Computed values

- NaPmSe2 (R-3m): r2SCAN+rVV10 effective mass of conduction electrons within the a–b plane 0.44 m_e, m_e* along c 0.62 m_e
- ZrTlKTe₃ (P2₁/m): r2SCAN+rVV10 b-axis electron effective mass 0.31 m_e, m_e* along a 2.3 m_e, electron effective mass perpendicular to the ab plane 11 m_e
- Fr2AmO3 (Cmc21): DFT (r2SCAN) m_e* along c 3.1 m_e
- PbMn3(PO4)3 (Imma): r2SCAN+U m_e* along a 0.77 m_e, m_e* along c 1.0 m_e
- KCd2P3O10 (P21/m): DFT (r2SCAN) electron effective mass at 20° from the c axis 0.44 m_e, effective electron mass at 20° to the a* axis 0.50 m_e, b-axis electron effective mass 0.54 m_e
- AgLi₄Cl₅ (P3m1): DFT (r2SCAN) effective mass of conduction electrons within the a–b plane 0.57 m_e
- GdVO4 (P4/nbm): DFT (r2SCAN) effective mass of conduction electrons within the a–b plane 1.7 m_e, m_e* along c 1.1 m_e
- CoTl₂Br₂F₂ (C2/m): r2SCAN+U+rVV10 b-axis electron effective mass 7.2 m_e, m_e* along a 42 m_e
- C₁₆H₂₀MnN₈O₆ (P1̄): r2SCAN+rVV10 electron effective mass at 3° from the b axis 1.7 m_e, electron m* at 19° relative to [101̄] 6.6 m_e, electron m* at 29° relative to [101] 20 m_e
- Sr₅B₃O₉Br (C222₁): DFT (r2SCAN) m_e* along c 0.48 m_e, b-axis electron effective mass 0.54 m_e, m_e* along a 0.57 m_e
- PuRbGeS₄ (P1̄): r2SCAN+rVV10 electron m* at 9° relative to [11̄0] 5.1 m_e, electron m* at 8° relative to [110] 35 m_e
- RbHg2F5 (Cmcm): DFT (r2SCAN) m_e* along c 0.49 m_e, b-axis electron effective mass 0.52 m_e, m_e* along a 0.59 m_e
- NpSc₂Ag₂S₆ (C2/m): DFT (r2SCAN) b-axis electron effective mass 2.8 m_e, effective electron mass at 2° to the a* axis 7.4 m_e, electron effective mass at 2° from the c axis 14 m_e
- Pb₃Rb₂Cl₈ (C2/m): r2SCAN+rVV10 b-axis electron effective mass 0.40 m_e, electron effective mass at 4° from the c axis 0.71 m_e, effective electron mass at 4° to the a* axis 1.6 m_e
- ZrAu₂Rb₂Te₄ (C222): r2SCAN+rVV10 m_e* along a 0.37 m_e, m_e* along c 0.49 m_e, b-axis electron effective mass 1.5 m_e
- Al₂Na₂TeS₃ (C2): r2SCAN+rVV10 effective electron mass along a* 0.26 m_e, b-axis electron effective mass 0.35 m_e, m_e* along c 0.47 m_e
- HgAlIO6 (P-31c): DFT (r2SCAN) effective mass of conduction electrons within the a–b plane 0.29 m_e, m_e* along c 0.30 m_e
- Mg2CdZn2Se5 (Imm2): r2SCAN+rVV10 m_e* along a 0.16 m_e, b-axis electron effective mass 0.18 m_e, m_e* along c 0.18 m_e
- TaInTl₂Cl₈ (P2/m): r2SCAN+rVV10 b-axis electron effective mass 0.37 m_e, electron m* at 17° relative to [101̄] 2.3 m_e, electron effective mass along [101] 8.0 m_e
- Dy₃Si₃O₁₀F (P2₁/c): DFT (r2SCAN) electron mass 19° off the a-axis 0.57 m_e, electron mass transverse to that direction 0.51 m_e
- ULi₂F₅ (Pmmn): r2SCAN+U m_e* along c 0.64 m_e, m_e* along a 0.87 m_e, b-axis electron effective mass 1.3 m_e
- cadmium metagermanate (CdGeO₃) (C2/c): DFT (r2SCAN) electron effective mass along a direction 18° from the reciprocal axis c* 0.26 m_e, electron mass 18° off the a-axis 0.30 m_e, b-axis electron effective mass 0.31 m_e
- InKGe₂O₆ (C2/c): DFT (r2SCAN) effective electron mass at 14° to the a* axis 0.34 m_e, b-axis electron effective mass 0.35 m_e, electron effective mass at 14° from the c axis 0.37 m_e
- C₈H₁₀CuNS (R3): r2SCAN+rVV10 effective mass of conduction electrons within the a–b plane 2.4 m_e, m_e* along c 2.6 m_e
- NpK₃Si₂O₈ (C2/m): DFT (r2SCAN) b-axis electron effective mass 8.7 m_e
- MnBiS₂Br (C2/m): DFT (r2SCAN) b-axis electron effective mass 0.23 m_e, electron effective mass along a direction 4° from the reciprocal axis c* 0.74 m_e, electron mass 4° off the a-axis 3.0 m_e
- BiBa₃Sb (P2₁/c): r2SCAN+rVV10 electron effective mass perpendicular to the ab plane 0.22 m_e, m_e* along a 0.25 m_e, b-axis electron effective mass 0.37 m_e
- C₁₂H₁₃F₃N₂O₄ (P2₁): r2SCAN+rVV10 b-axis electron effective mass 4.0 m_e, m_e* along a 7.4 m_e
- DyPmK₂Se₄ (P2/m): r2SCAN+rVV10 b-axis electron effective mass 0.47 m_e, electron mass 2° off the a-axis 0.50 m_e, electron effective mass along a direction 2° from the reciprocal axis c* 0.76 m_e
- C15H13NO5S (P-1): r2SCAN+rVV10 electron effective mass m* along a direction tilted 12° from the reciprocal axis b* 4.0 m_e, electron mass 11° off the a-axis 8.2 m_e
- Cs2PbI4 (C2/m): r2SCAN+rVV10 b-axis electron effective mass 0.23 m_e, m_e* along a 1.1 m_e, electron effective mass perpendicular to the ab plane 43 m_e
- Sr₂O₂H₂BrCl (P3m1): DFT (r2SCAN) effective mass of conduction electrons within the a–b plane 0.41 m_e, m_e* along c 0.40 m_e